Calculated properties

DFT (PBE) run on W2S3Se, two-dimensional (2D) nanosheet finished: electron band mass = 0.34 mₑ
MS2 run on Zr3Si3N8 (P31c) finished: electron band mass = 1.62 mₑ
GFN1-xTB (tight binding) run on WMo3S8 (Imm2), uniaxial strain ε = -0.75% along [100] finished: electron band mass = 0.87 mₑ
DFT (PBEsol) run on Ga5AlAs6 (P3m1), (0001) biaxial strain, ε = +1.2% finished: electron band mass = 0.03 mₑ